Simulation summary

Mo (110), bare, MoF6 adsorbed on a full inhibitor layer of acetylacetone (enol) (bound by Hacac → C5H7O2* + ½ H2; 3.3 per nm²), 1.54 nm² cell / r2SCAN+rVV10 (remark: not checked against measurements; the adsorbed precursor is ionized, so this holds only at about one per cell) / ΔE_ads for the molecularly adsorbed state (negative = stable): -1.69 eV
a-SiO2 with an OH site density of 4.1 sites/nm², tetrakis(dimethylamido)hafnium adsorbed on a full inhibitor layer of octylphosphonic acid (bound by OctPO3H2 + OH* → PC8H18O3* + H2O; 4.1 per nm²), less one molecule per cell,, 1.45 nm² cell / r2SCAN+rVV10 (remark: not checked against measurements; one patch of a glass that a learned potential made; the reference layer relaxed to a lower form; the slab has a lower form) / ΔE_ads for the molecularly adsorbed state (negative = stable): -0.85 eV
hydroxylated (0001) surface of hexagonal La2O3 with 10.0 OH groups per nm², bis(ethylcyclopentadienyl)ruthenium adsorbed on a full inhibitor layer of butanethiol (bound by BuSH + OH* → C4H9S* + H2O; 5.8 per nm²), less one molecule per cell,, 1.20 nm² cell / HSE06-D3(BJ)//r2SCAN+rVV10 (remark: not checked against measurements; the slab has a lower form; the surface has many forms, and lower ones may exist) / ΔE_ads for the molecularly adsorbed state (negative = stable): -0.80 eV
Ru (0001), bare, tris(acetylacetonato)ruthenium adsorbed on a full inhibitor layer of aniline (bound by aniline → C6H6N* + ½ H2; 1.9 per nm²), less one molecule per cell,, 1.57 nm² cell / optB88-vdW//r2SCAN+rVV10 (remark: not checked against measurements) / ΔE_ads for the molecularly adsorbed state (negative = stable): -2.72 eV
Cu (111), bare, triisobutylaluminium adsorbed on a full inhibitor layer of aniline (bound by aniline → C6H6N* + ½ H2; 5.4 per nm²), 1.48 nm² cell / rev-vdW-DF2//r2SCAN+rVV10 (remark: not checked against measurements) / ΔE_ads for the molecularly adsorbed state (negative = stable): -0.63 eV
amorphous Ta2O5 with 4.7 OH per nm², carrying the product of O-H* + Ru(cymene)(chd) → O-Ru(cymene)(chd·H)*, H2 adsorbed, 1.27 nm² cell / HSE06-D3(BJ)//r2SCAN+rVV10 (remark: not checked against measurements; one patch of a glass that a learned potential made; the slab has a lower form) / ΔE_ads for the molecularly adsorbed state (negative = stable): -0.15 eV
hydroxylated monoclinic ZrO2 (-111) surface, 4.5 bridging OH/nm², with the reaction product of O-H* + MoOF4 → O-MoOF3* + HF, H2 adsorbed, 1.33 nm² cell / optB88-vdW//r2SCAN+rVV10 (remark: not checked against measurements; includes a rearrangement of the surface) / ΔE_ads for the molecularly adsorbed state (negative = stable): -0.11 eV
Si(110) at 1 ML H coverage (one H on every top-layer Si), GeCl4 adsorbed, 1.25 nm² cell / optB88-vdW//r2SCAN+rVV10 (remark: not checked against measurements) / ΔE_ads for the molecularly adsorbed state (negative = stable): -0.44 eV